{"compound": "amorphous InGaZnO4 (a-InGaZnO4)", "system": "O atom (bonded to 2 In and 1 Ga; 2.85 Å from the defect) at an O vacancy holding one H (charge +1; as H on metal; the missing O was bonded to 1 In and 3 Ga; nearest metals Ga at 2.0 Å, Ga at 2.3 Å, Ga at 2.4 Å, In at 2.5 Å and Ga at 3.7 Å)", "method": "LAK on r2SCAN geometries", "remark": "such values missed their lab check; a learned potential made the glass", "quadrupole coupling C_Q of ¹⁷O [MHz]": 5.10}
{"compound": "amorphous In-Zn mixed oxide with a molar In-to-Zn ratio of 1:1", "system": "O atom (bonded to 1 In and 3 Zn; 3.65 Å from the defect) at interstitial H (charge +1; as a hydroxyl; nearest metals Zn at 2.3 Å, Zn at 2.5 Å, In at 2.7 Å, Zn at 2.7 Å and In at 2.9 Å)", "method": "HSE06 on r2SCAN geometries", "remark": "such values missed their lab check; a learned potential made the glass; includes a lasting rearrangement of the glass", "quadrupole coupling C_Q of ¹⁷O [MHz]": -1.63}
{"compound": "a-InGaZnO (In:Ga:Zn = 1:1:2)", "system": "O atom (bonded to 1 Ga and 3 Zn; 3.74 Å from the defect) at an O vacancy holding one H (charge +1; as H on metal; the missing O was bonded to 1 In, 1 Ga and 2 Zn; nearest metals Zn at 1.6 Å, In at 2.0 Å, Ga at 2.5 Å, Zn at 3.1 Å and Zn at 3.3 Å)", "method": "LAK on r2SCAN geometries", "remark": "such values missed their lab check; a learned potential made the glass; includes a lasting rearrangement of the glass", "quadrupole coupling C_Q of ¹⁷O [MHz]": -3.92}